Within r2SCAN+U, MgGe₂VO₆ (P2₁/c) is found to have a nearest-neighbour Ge–O distance of 1.71 angstrom, a nearest-neighbour Mg–O distance of 2.00 angstrom and a nearest-neighbour V–O distance of 2.08 angstrom.

Within r2SCAN+rVV10, C₁₄H₁₀F₂O₄S₂ (P1̄) is found to have a 3p-projected electron count per S site in the occupied bands of 3.7, a centre of gravity of the occupied S 3p states with respect to the top of the valence band of -4.29 eV, a 2p-projected electron count per F site in the occupied bands of 5.1 and a centre of gravity of the occupied F 2p states with respect to the top of the valence band of -7.27 eV.

NiRh₂Si (Fm3̄m) was studied in r²SCAN, where its N(EF) equals 0.55 per eV per atom.

Within r2SCAN+U, RaLa2Cr2TiO9 (Cmmm) is found to have a magnitude of the Ti quadrupole coupling constant of 9.45 MHz and a maximum titanium nuclear quadrupole resonance (NQR) frequency of 1.93 MHz.

Within r²SCAN, Pt₉RuMg₂ (P4/mmm) is found to have a modulus of the Ru atomic spin moment with SO coupling of 1.78 Bohr magnetons.

Within r2SCAN shifted to the HSE06 gap, MgSO₃ (Pnma) is found to have an a-axis refractive index at 589 nm of 1.71, a b-axis refractive index at 589 nm of 1.70 and an index of refraction for c-polarized light (589 nm) of 1.63.

Within r2SCAN+rVV10, AuLiI₂ (R3̄m) is found to have an enthalpy of formation of -0.60 eV/atom.

β-CaB₂H₈ (P4₂/m) was studied in r²SCAN, where its electron DOS effective mass equals 2.5 m_0, its conduction-band effective DOS at room temperature equals 1e+20 cm⁻³, its gap to the next-higher conduction band equals 0.04 eV, its mh equals 1.2 m_0, its valence band DOS mass equals 1.1 m_0 and its 300 K effective density of valence-band states NV equals 3.1e+19 cm⁻³.

Within r²SCAN, Zr₇O₈N₄ (P1̄) is found to have a K0 of 186 GPa.

Within r2SCAN+rVV10, AgTl₂CsCl₄ (Cmcm) is found to have an electron effective mass along c of 0.47 m_0, an effective mass of electrons along the crystallographic a axis of 0.72 m_0 and an effective mass of electrons along the crystallographic b axis of 7.1 m_0.

Within r²SCAN, Pd6Cu2Sb (C2/m) is found to have a plasma energy ħω_p of 4.44 eV, a vF,rms of 5.18 ×10⁵ m/s, a ρλ of 13.9 ×10⁻¹⁶ Ω m², a minimum unscreened plasma frequency of 4.29 eV, a largest intraband plasma frequency of 4.62 eV and a product of resistivity and electron mean free path along the most favourable axis of 13.5 ×10⁻¹⁶ Ω m².

Within r²SCAN, NpCoKN₃ (P1̄) is found to have a magnetic moment per atom of 0.00 μB per atom.

AgOCN (P2₁/m) was studied in HSE06, where its theoretical direct gap Eg^dir equals 4.60 eV and its theoretical E_gap with SO coupling equals 4.43 eV.

K3Mg2MnF9 (P-3m1) was studied in r2SCAN+U, where its mean Bader charge on potassium atoms equals 0.89 e, its mean Bader charge on magnesium atoms equals 1.79 e, its mean Bader charge on manganese atoms equals 1.64 e and its mean Bader charge on fluorine atoms equals -0.88 e.

Within r²SCAN, Ir₃Nb₂Mg₂ (R3̄m) is found to have a L* value of 75, an a* of 2, a b* coordinate in CIELAB colour space of 0.00 and a metric chroma C*ab of 2.

Rh₃Mg₃As (R3̄m) was studied in r²SCAN, where its average volume per atom equals 16.0 Å3/atom.